According to HSE06 hybrid DFT, the (11-20) face of Ti3WRu4 (R-3m) (6.5 Å thick film) has a calculated energy gap of 0.0 eV. At the DFT-LDA level, platinum at a substitutional site in gray tin (elemental tin) (1 of 32 replaced) (remark: doubtful: it includes the strain energy of another functional's geometry) shows a substitution energy of 0.5 eV.